Computed values

We ran HSE06+D3 on Cd5Zn(OH)S5Cl [Pm] and found that its net spin moment is 0.0 μB/atom.
We ran r²SCAN+U on Co2Ca3Ge3O12 [No. 230] and found that its net spin moment is 0.0 μB/atom.
When YLiS2 [No. 59] is calculated with r²SCAN+rVV10, the calculated band-gap energy is 2.4 eV.
We ran r2SCAN on TaYN2 [No. 194] and found that its bulk modulus B0 is 260 GPa.
We ran r²SCAN+rVV10 on Sc28KAs24Te8 [No. 164] and found that its Wulff-averaged surface energy is 0.38 J m⁻², its proportion of the equilibrium particle surface occupied by the dominant facet type is 66 %, its equilibrium morphology flatness is 4.57, its elongation of the Wulff polyhedron is 1, its Wulff crystal sphericity is 0.61 and its E_form (5 nm NP) is -1.402 eV/atom.
When Al3MgLaC2N2 [No. 12] is calculated with r2SCAN, the formation enthalpy is -0.8 eV/atom.
When Ba2CeNbN4 [P4mm] is calculated with r2SCAN (remark: the magnetic order is undecided), the net spin moment is 0.0 μB/atom.
We ran r²SCAN+rVV10 on Cs2SiSb2 [No. 15] and found that its formation enthalpy is -0.5 eV/atom.